Simulation summary

Q: What does HSE06 give for YTaN₂O (Fmmm)?
A: The density is 8.570 g/cm3, the ⟨d_NN⟩ is 2.100 angstrom, the a-axis lattice constant is 7.693 angstrom, the length of lattice vector b is 7.768 angstrom, the cell parameter along the c axis is 8.142 angstrom and the average nearest-neighbor distance at the 8-coordinate Y site is 2.578 angstrom.

Q: What does PBEsol give for Fe₄CuAl₅ (P4/mmm)?
A: The density is 5.958 g/cm3, the ⟨d_NN⟩ is 2.460 angstrom, the a-axis lattice constant is 2.872 angstrom, the cell parameter along the c axis is 14.25 angstrom and the average nearest-neighbor distance at the 8-coordinate Cu site is 2.564 angstrom.

Task: estimate the r2SCAN result for φ-AgIn₂ (uniaxial strain ε = +1.5% along [001]).
Answer: density 8.268 g/cm3, ⟨d_NN⟩ 2.944 angstrom, longest Ag–X distance (X = first-shell neighbor) 2.960 angstrom and average Poisson strain -0.405 %

Task: estimate the r2SCAN+rVV10 result for SnBiTe₃ (P2₁/m).
Answer: density 7.078 g/cm3, ⟨d_NN⟩ 3.019 angstrom, a-axis lattice constant 7.525 angstrom, length of lattice vector b 4.329 angstrom, cell parameter along the c axis 10.61 angstrom and interaxial angle β in the conventional cell 105.3 deg

Task: estimate the r2SCAN+D3(BJ) result for Nb₂Te₉ (C2/c).
Answer: density 6.185 g/cm3, ⟨d_NN⟩ 2.769 angstrom, a-axis lattice constant 11.64 angstrom, length of lattice vector b 13.78 angstrom, cell parameter along the c axis 8.966 angstrom and interaxial angle β in the conventional cell 94.85 deg

Q: What does r2SCAN give for Au₃SO₄F (P4̄3m)?
A: The density is 9.109 g/cm3, the ⟨d_NN⟩ is 1.941 angstrom, the a-axis lattice constant is 5.049 angstrom and the average nearest-neighbor distance at the 6-coordinate Au site is 2.514 angstrom.

Task: estimate the PBEsol result for BaYPt4 (F-43m).
Answer: density 14.43 g/cm3, ⟨d_NN⟩ 2.887 angstrom, a-axis lattice constant 7.738 angstrom and average nearest-neighbor distance at the 16-coordinate Y site 3.243 angstrom

Q: What does HSE06 give for Ag₁₅P₄S₁₆Cl₃ (I4̄3d) (biaxially strained by -3% in the (110) plane)?
A: The density is 4.751 g/cm3, the ⟨d_NN⟩ is 2.281 angstrom, the minimum first-shell coordination distance d_min of Cl is 2.608 angstrom, the longest Cl–X distance (X = first-shell neighbor) is 2.676 angstrom and the strain perpendicular to the (110) plane is 3.564 %.

Q: What does r2SCAN give for Ti₂WFe₃ (P4/mmm) (remark: doubtful)?
A: The density is 9.184 g/cm3, the ⟨d_NN⟩ is 2.589 angstrom, the a-axis lattice constant is 2.983 angstrom, the cell parameter along the c axis is 9.082 angstrom and the mean radius of the first coordination shell around the iron site is 2.730 angstrom.

Q: What does PBEsol give for FeHg₂Al₃Ga₃ (P6̄2m)?
A: The density is 8.072 g/cm3, the ⟨d_NN⟩ is 2.553 angstrom, the a-axis lattice constant is 7.230 angstrom, the cell parameter along the c axis is 3.395 angstrom and the average nearest-neighbor distance at the 9-coordinate Hg site is 2.861 angstrom.

Q: What does r2SCAN give for ZrTa₃CrN₅ (R3m)?
A: The density is 11.80 g/cm3, the ⟨d_NN⟩ is 2.171 angstrom, the a-axis lattice constant is 3.116 angstrom, the cell parameter along the c axis is 37.96 angstrom and the average nearest-neighbor distance at the 6-coordinate Ta site is 2.192 angstrom.

Task: estimate the r2SCAN result for PdAgGa₂ (P4/mmm).
Answer: density 9.354 g/cm3, ⟨d_NN⟩ 2.695 angstrom and average nearest-neighbor distance at the 14-coordinate Ag site 2.960 angstrom